Simulation summary

| compound | space group | case | functional | remark | isotropic ⁶⁹Ga hyperfine coupling a [MHz] | axial ⁶⁹Ga hyperfine coupling b (A∥ = a + 2b) [MHz] |
|---|---|---|---|---|---|---|
| wurtzite GaN | P63mc | pair made of a substitutional Fe impurity at the Ga site and a Ga monovacancy, charge -2, spin 3, about C1 symmetry, nucleus: Ga with 4 N at 1.86 to 1.98 Å, 3.13 Å from the atom with the most spin, mean of 2 alike | PBEsol on HSE06 geometries | not a gapped ground state in this method; the isotropic part lacks core polarization | 19.8 | 1.77 |